First-principles data

Crystal	Symmetry	Case	Method	Remark	Result
4H-SiC	-	defect pair of a Mg-on-Si substitution and a vanadium-on-Si substitution, 4H polytype, charge -2, spin 1/2, on the quasi-cubic site of Si and the quasi-cubic site of Si, about C1 symmetry, nucleus: Mg with 4 C at 2.08 to 2.11 Å, part of the defect, 3.04 Å from the atom with the most spin	HSE	-	quadrupole coupling eQVzz/h of ²⁵Mg 4.33 MHz; field-gradient asymmetry η 0.53; net spin on the atom (in its Voronoi cell) -0.004 electrons; net p spin on the atom (in its PAW sphere) -0.001 electrons; net d spin on the atom (in its PAW sphere) -0.001 electrons
B1 MgO	-	defect pair of a Ti-on-Mg substitution and a Mg monovacancy, charge +2, spin 1, about C2v symmetry, nucleus: Mg with 6 O at 2.00 to 2.24 Å, 2.24 Å from the atom with the most spin, mean of 2 alike	PBEsol on HSE06 geometries	HSE06, which gave the structure, may spread the hole too far	quadrupole coupling eQVzz/h of ²⁵Mg 2.36 MHz; net spin on the atom (in its Voronoi cell) 0.005 electrons
α-Al2O3	R-3c	Ge on Al's site next to Mg on Al's site, charge +1, spin 1/2, about C1 symmetry, nucleus: Mg with 6 O at 1.93 to 2.11 Å, part of the defect, 2.01 Å from the atom with the most spin	r2SCAN on HSE06 geometries	HSE06, which gave the structure, may spread the hole too far; the sign means little, as η is near 1	quadrupole coupling eQVzz/h of ²⁵Mg -6.00 MHz
wurtzite AlN	P6$_{3}$mc	defect pair of a Mg-on-Al substitution and a Mg-on-Al substitution, charge +1, spin 3/2, about C1 symmetry, nucleus: Mg with 4 N at 1.97 to 2.12 Å, part of the defect, 2.09 Å from the atom with the most spin	HSE	-	quadrupole coupling eQVzz/h of ²⁵Mg -17.6 MHz; field-gradient asymmetry η 0.34; net spin on the atom (in its Voronoi cell) 0.045 electrons; net s spin on the atom (in its PAW sphere) -0.008 electrons; net p spin on the atom (in its PAW sphere) 0.018 electrons; net d spin on the atom (in its PAW sphere) 0.011 electrons
baddeleyite-type HfO$_{2}$	-	defect pair of a Mg-on-Hf substitution and a W-on-Hf substitution, charge -1, spin 1/2, about C1 symmetry, nucleus: Mg with 7 O at 2.04 to 2.46 Å, part of the defect, 3.19 Å from the atom with the most spin	DD-PBE0 on HSE06 geometries	-	quadrupole coupling eQVzz/h of ²⁵Mg 5.63 MHz; net spin on the atom (in its Voronoi cell) 0.002 electrons
hexagonal BN	-	defect pair of a C-on-N substitution and a Mg-on-B substitution, at the measured lattice, charge +1, spin 1/2, about Cs symmetry, nucleus: Mg with 3 N at 2.01 to 2.10 Å and 1 C at 2.10 Å, part of the defect, 2.01 Å from the atom with the most spin	PBEsol on HSE06 geometries	-	quadrupole coupling eQVzz/h of ²⁵Mg -12.0 MHz; net spin on the atom (in its Voronoi cell) 0.002 electrons
cubic GaP	-	defect pair of a Cd-on-Ga substitution and a Mg-on-Ga substitution, charge -1, spin 1/2, about Cs symmetry, nucleus: Mg with 4 P at 2.45 to 2.49 Å, part of the defect, 2.49 Å from the atom with the most spin	PBEsol on HSE06 geometries	-	quadrupole coupling eQVzz/h of ²⁵Mg 4.53 MHz; net spin on the atom (in its Voronoi cell) 0.024 electrons